DFT results

MnW3 in Cmmm / r2SCAN meta-GGA / mass density 16.63 g/cm³ / average distance from each atom to its closest neighbor 2.647 Å / a 3.168 Å / b-axis lattice constant 4.403 Å / unit-cell edge length c 8.682 Å / mean distance d_avg of the 14 nearest atoms from the Mn site 2.846 Å
Y2IrPdC in P4/mmm / r2SCAN meta-GGA / mass density 8.602 g/cm³ / average distance from each atom to its closest neighbor 2.384 Å / a 4.971 Å / unit-cell edge length c 3.815 Å / mean distance d_avg of the 22 nearest atoms from the Pd site 3.580 Å
Ni2LiAsP in Cmcm / DFT (PBEsol) / mass density 5.553 g/cm³ / average distance from each atom to its closest neighbor 2.355 Å / a 5.433 Å / b-axis lattice constant 9.457 Å / unit-cell edge length c 5.360 Å / average nearest-neighbor distance around P (CN = 5) 2.215 Å
LaFrO2 in P63/mmc / r2SCAN meta-GGA / mass density 7.476 g/cm³ / average distance from each atom to its closest neighbor 2.663 Å / a 3.798 Å / unit-cell edge length c 14.01 Å / mean distance d_avg of the 6 nearest atoms from the La site 2.483 Å
Ge6S3Se2Te in C2/m / r2SCAN meta-GGA / mass density 4.959 g/cm³ / average distance from each atom to its closest neighbor 2.558 Å / a 17.39 Å / b-axis lattice constant 3.885 Å / unit-cell edge length c 8.257 Å / interaxial angle β in the conventional cell 101.0 degrees
Sr4N2HI in R-3m / r2SCAN meta-GGA / mass density 4.498 g/cm³ / average distance from each atom to its closest neighbor 2.759 Å / a 3.922 Å / unit-cell edge length c 42.11 Å / average distance from the Sr site to its first coordination shell 2.708 Å
Al2LaSi2 in P-3m1 / DFT (PBEsol) / mass density 3.890 g/cm³ / average distance from each atom to its closest neighbor 2.625 Å / a 4.212 Å / unit-cell edge length c 6.921 Å / mean distance d_avg of the 6 nearest atoms from the La site 3.069 Å
Hf2ZrPbO8 in I-4 / r2SCAN meta-GGA / mass density 9.334 g/cm³ / average distance from each atom to its closest neighbor 2.075 Å / a 5.125 Å / unit-cell edge length c 10.61 Å
ordered Ta5Mo0.5W0.5 in C2/m / r2SCAN meta-GGA / mass density 16.42 g/cm³ / average distance from each atom to its closest neighbor 2.800 Å / a 5.710 Å / b-axis lattice constant 9.224 Å / unit-cell edge length c 8.503 Å / interaxial angle β in the conventional cell 109.4 degrees
ordered Al0.5In0.5N in Pmn21 / r2SCAN meta-GGA / mass density 5.529 g/cm³ / average distance from each atom to its closest neighbor 1.945 Å / a 3.295 Å / b-axis lattice constant 5.861 Å / unit-cell edge length c 5.281 Å / mean distance d_avg of the 4 nearest atoms from the In site 2.143 Å
Ga2AlCd3Ir6 in Cmmm / r2SCAN meta-GGA / mass density 15.19 g/cm³ / average distance from each atom to its closest neighbor 2.638 Å / a 4.285 Å / b-axis lattice constant 12.85 Å / unit-cell edge length c 6.582 Å / average nearest-neighbor distance around Al (CN = 8) 2.580 Å
NbHf in Fd-3m / r2SCAN meta-GGA / mass density 11.35 g/cm³ / average distance from each atom to its closest neighbor 2.955 Å / a 6.824 Å / mean distance d_avg of the 8 nearest atoms from the Hf site 2.955 Å
YAuSi in P-62m / DFT (PBEsol) / mass density 9.150 g/cm³ / average distance from each atom to its closest neighbor 2.704 Å / a 6.910 Å / unit-cell edge length c 4.133 Å / mean distance d_avg of the 12 nearest atoms from the Au site 2.998 Å
Al5ZrY4 in P4/mmm / r2SCAN meta-GGA / mass density 4.280 g/cm³ / average distance from each atom to its closest neighbor 3.036 Å / a 3.605 Å / unit-cell edge length c 17.37 Å / mean distance d_avg of the 8 nearest atoms from the Zr site 2.912 Å
PbSi4GeC4 in Cm / r2SCAN meta-GGA / mass density 5.433 g/cm³ / average distance from each atom to its closest neighbor 1.966 Å / a 17.54 Å / b-axis lattice constant 3.281 Å / unit-cell edge length c 4.847 Å / interaxial angle β in the conventional cell 105.2 degrees
Cd6TeS5 in P1 / DFT (PBEsol) / mass density 5.758 g/cm³ / average distance from each atom to its closest neighbor 2.563 Å / a 4.125 Å / b-axis lattice constant 7.039 Å / unit-cell edge length c 10.38 Å / average nearest-neighbor distance around Te (CN = 4) 2.790 Å
ScRbO2 in I-42d, at 3 GPa / r2SCAN meta-GGA / mass density 3.763 g/cm³ / average distance from each atom to its closest neighbor 2.182 Å / d_min(Sc–any atom) 1.967 Å
dhcp Pd in P63/mmc / r2SCAN meta-GGA / mass density 11.78 g/cm³ / average distance from each atom to its closest neighbor 2.758 Å / a 2.758 Å / unit-cell edge length c 9.113 Å / d_min(Pd–any atom) 2.758 Å; vs lab value: Pd (Fm-3m): density = 12 g/cm³ (near STP)
CsKPbF6 in P312 / r2SCAN meta-GGA / mass density 3.835 g/cm³ / average distance from each atom to its closest neighbor 2.247 Å / a 6.497 Å / unit-cell edge length c 5.843 Å / mean distance d_avg of the 6 nearest atoms from the K site 2.641 Å
Sc5InYN7 in R3m / r2SCAN meta-GGA / mass density 5.199 g/cm³ / average distance from each atom to its closest neighbor 2.276 Å / a 3.245 Å / unit-cell edge length c 55.34 Å / mean distance d_avg of the 6 nearest atoms from the Y site 2.372 Å
Hf4AsPTe4 in C2/m / r2SCAN+D3(BJ) / mass density 8.778 g/cm³ / average distance from each atom to its closest neighbor 2.725 Å / a 19.89 Å / b-axis lattice constant 3.832 Å / unit-cell edge length c 6.642 Å / interaxial angle β in the conventional cell 96.31 degrees
Al3Ti6CN2 in C2/m / r2SCAN meta-GGA / mass density 4.218 g/cm³ / average distance from each atom to its closest neighbor 2.275 Å / a 5.200 Å / b-axis lattice constant 9.005 Å / unit-cell edge length c 7.079 Å / interaxial angle β in the conventional cell 104.2 degrees
Y2ZnCu2Se5 in Cm / r2SCAN meta-GGA / mass density 5.116 g/cm³ / average distance from each atom to its closest neighbor 2.496 Å / a 20.22 Å / b-axis lattice constant 4.234 Å / unit-cell edge length c 5.934 Å / interaxial angle β in the conventional cell 102.1 degrees
CuMoCo in P4/nmm / r2SCAN meta-GGA / mass density 9.625 g/cm³ / average distance from each atom to its closest neighbor 2.463 Å / a 3.032 Å / unit-cell edge length c 8.201 Å / mean distance d_avg of the 9 nearest atoms from the Co site 2.533 Å